Simulation summary

SiO2 on Si(001) (model 2), O vacancy (charge 0; 3.9 Å into the amorphous SiO2 from the interface; nearest its centre are Si at 1.3 Å, Si at 1.3 Å and O at 2.2 Å) in a stack by PBEsol on HSE06 geometries (remark: atoms' shifts narrowly missed their lab check; one small model of the interface) => defect-induced Si 2p core-level binding energy shift (initial-state approximation, mean of 2 atoms at 1.3 Å from the defect centre) -0.01 eV, initial-state O 1s binding energy shift due to the defect, for a single atom 2.2 Å from the defect centre 0.11 eV, initial-state O 1s binding energy shift due to the defect, for a single atom 2.3 Å from the defect centre 0.14 eV, defect-induced O 1s core-level binding energy shift (initial-state approximation, mean of 4 atoms at 2.5 Å from the defect centre) 0.05 eV, initial-state O 1s binding energy shift due to the defect, for a single atom 3.5 Å from the defect centre -0.02 eV, initial-state Si 2p binding energy shift due to the defect, for a single atom 3.5 Å from the defect centre 0.09 eV